DFT results

r²SCAN with HSE06's shift gives amorphous As$_5$Te$_{78}$Se$_6$S$_{11}$ (remark: a learned potential made the glass) a refractive index n at λ = 1550 nm of 4.480.
r²SCAN with HSE06's shift gives amorphous Sb$_8$Te$_{75}$Se$_{17}$ (remark: a learned potential made the glass) a refractive index n at λ = 1550 nm of 4.688.
r²SCAN with HSE06's shift gives amorphous Ge$_{18}$As$_{16}$Sb$_5$Te$_{61}$ (remark: a learned potential made the glass) a refractive index n at λ = 1550 nm of 4.405.
r²SCAN with HSE06's shift predicts that amorphous Ge$_{30}$Te$_{45}$Se$_{25}$ (remark: a learned potential made the glass) has a refractive index n at λ = 1550 nm of 3.563.
r²SCAN with HSE06's shift gives amorphous As24Ge10Se66 (remark: a learned potential made the glass) a refractive index n at λ = 1550 nm of 2.643.
r²SCAN with HSE06's shift predicts that amorphous Ge$_{30}$Te$_9$Se$_{61}$ (remark: a learned potential made the glass) has a refractive index n at λ = 1550 nm of 2.565.
r²SCAN with HSE06's shift gives amorphous Ge$_{29}$Si$_{12}$S$_{59}$ (remark: a learned potential made the glass) a refractive index n at λ = 1550 nm of 2.390.
r²SCAN with HSE06's shift predicts that amorphous Ga28Si20Ge8Se44 (remark: a learned potential made the glass) has a refractive index n at λ = 1550 nm of 2.975.